- Ta3Cr (#123), +2% (100) biaxial strain: PET-OMat-S (machine-learned potential) E_strain 9.357 meV atom⁻¹, ⟨σ∥⟩ (tension positive) 4.543 GPa
- Ta3Sn (Pm-3n), -1.2% biaxial strain in the (001) plane: PET-OMat-S (machine-learned potential) E_strain 3.955 meV atom⁻¹, ⟨σ∥⟩ (tension positive) -3.230 GPa
- RbMgTlF4 (I4mm), -2.4% biaxial strain in the (001) plane: PET-OMat-S (machine-learned potential) E_strain 5.796 meV atom⁻¹, ⟨σ∥⟩ (tension positive) -2.357 GPa
- Ba2CuNiO4 (C2/m), -3% biaxial strain in the (001) plane: SevenNet-l3i5+D3(BJ) (machine-learned potential) E_strain 16.41 meV atom⁻¹, ⟨σ∥⟩ (tension positive) -5.738 GPa
- WAlO4 (#12), -2% (001) biaxial strain: PET-OMAD-S+D3(BJ) (machine-learned potential) E_strain 9.882 meV atom⁻¹, ⟨σ∥⟩ (tension positive) -7.791 GPa
- Ba3P2O2Se6 (#164), +0.75% (0001) biaxial strain: PET-OMat-S (machine-learned potential) E_strain 0.416 meV atom⁻¹, ⟨σ∥⟩ (tension positive) 0.300 GPa
- tetragonal SrHfO3 (#140), +1% (001) biaxial strain: optB88-vdW E_strain 2.351 meV atom⁻¹, ⟨σ∥⟩ (tension positive) 2.993 GPa
- Ga5Al3Sb4As4 (Amm2), -1.5% uniaxial strain along [100]: GGA-PBEsol E_strain 1.731 meV atom⁻¹, σ (uniaxial, tension positive) -1.452 GPa
- β-cristobalite-type GeO2 (#122), under uniaxial strain of +2.4% in the [001] direction, other dimensions fixed: r²SCAN E_strain 1.036 meV atom⁻¹, σ (uniaxial, tension positive) 1.286 GPa
- SiGe (P-3m1), +0.75% biaxial strain in the (0001) plane: PET-OMat-S (machine-learned potential) E_strain 1.393 meV atom⁻¹, ⟨σ∥⟩ (tension positive) 1.335 GPa
- zinc-blende GaSb (#216), under +1.2% shear between [001] and [110]: PET-MAD-S 1.6 (machine-learned potential) E_strain 0.491 meV atom⁻¹, shear stress component 0.451 GPa
- Ag2HgGeS2Te2 (#5), uniaxial [010] strain of -4.5%: MACE-MPA-0 (machine-learned potential) E_strain 3.081 meV atom⁻¹, σ (uniaxial, tension positive) -0.742 GPa
- Al2BP3 (I-4m2), +6.75% shear strain between [001] and [110]: GGA-PBEsol E_strain 16.86 meV atom⁻¹, shear stress component 4.654 GPa
- PtNiGe2Si2 (R-3m), +2.4% uniaxial strain along [0001], other dimensions held: MACE-MPA-0 (machine-learned potential) E_strain 5.386 meV atom⁻¹, σ (uniaxial, tension positive) 4.362 GPa
- 2H-SiC (#186), uniaxial [1-100] strain of +0.8%: r²SCAN E_strain 1.024 meV atom⁻¹, σ (uniaxial, tension positive) 4.053 GPa
- HfZrPtSe6 (P3m1), +1% biaxial strain in the (0001) plane: r2SCAN+rVV10 E_strain 2.319 meV atom⁻¹, ⟨σ∥⟩ (tension positive) 1.525 GPa
- scheelite-type CaWO4, uniaxial [001] strain of -1.5%: OFR2 E_strain 1.241 meV atom⁻¹, σ (uniaxial, tension positive) -1.758 GPa
- laitakarite (Bi4Se3) (#166), +1% (0001) biaxial strain: SevenNet-0+D3(BJ) (machine-learned potential) E_strain 0.637 meV atom⁻¹, ⟨σ∥⟩ (tension positive) 0.332 GPa
- ScGaAlN3 (#107), uniaxial [001] strain of +0.8%: GGA-PBEsol E_strain 0.464 meV atom⁻¹, σ (uniaxial, tension positive) 2.097 GPa
- RbLi2BiBr3Cl3 (#1), -1% (100) biaxial strain: GGA-PBEsol E_strain 0.487 meV atom⁻¹, ⟨σ∥⟩ (tension positive) -0.251 GPa
- BaCu2GeS3Se (#1), +1% (100) biaxial strain: r2SCAN+D3(BJ) E_strain 1.205 meV atom⁻¹, ⟨σ∥⟩ (tension positive) 0.843 GPa
- scheelite-type ScVO4 (I41/a), -2% biaxial strain in the (110) plane: PET-OMAD-S (machine-learned potential) E_strain 3.051 meV atom⁻¹, ⟨σ∥⟩ (tension positive) -2.229 GPa
- Bi2Sb2SSeTe4 (#8), uniaxial [001] strain of +1%: optPBE-vdW E_strain 0.478 meV atom⁻¹, σ (uniaxial, tension positive) 0.478 GPa
- NaCdPO4 (#82), +1.5% (100) biaxial strain: GGA-PBEsol E_strain 1.478 meV atom⁻¹, ⟨σ∥⟩ (tension positive) 1.013 GPa
- 4H-SnS2 (#186), under +3.6% shear between [0001] and [1-100]: PBEsol+D3 E_strain 1.143 meV atom⁻¹, shear stress component 0.439 GPa
- Cd2Sn2AsSb3 (C2), +3% uniaxial strain along [100]: SevenNet-l3i5 (machine-learned potential) E_strain 2.577 meV atom⁻¹, σ (uniaxial, tension positive) 0.807 GPa
- chalcopyrite CuBSe2 (#122), +1.5% (001) biaxial strain: GGA-PBEsol E_strain 3.201 meV atom⁻¹, ⟨σ∥⟩ (tension positive) 2.021 GPa
- MgZnIn4O8 (#216), uniaxial [111] strain of -2.25%: r²SCAN E_strain 3.951 meV atom⁻¹, σ (uniaxial, tension positive) -4.351 GPa
- In2S3 (C2/m), +1% biaxial strain in the (001) plane: GGA-PBEsol E_strain 1.483 meV atom⁻¹, ⟨σ∥⟩ (tension positive) 1.022 GPa
- zinc-blende BeTe, +1.2% (110) biaxial strain: WC E_strain 2.552 meV atom⁻¹, ⟨σ∥⟩ (tension positive) 1.576 GPa
- LaYTa2O8 (#3), -1.2% (001) biaxial strain: GGA-PBEsol E_strain 2.923 meV atom⁻¹, ⟨σ∥⟩ (tension positive) -3.100 GPa
- Cs2HfBr5I (#107), uniaxial [110] strain of +1%: GGA-PBEsol E_strain 0.135 meV atom⁻¹, σ (uniaxial, tension positive) 0.119 GPa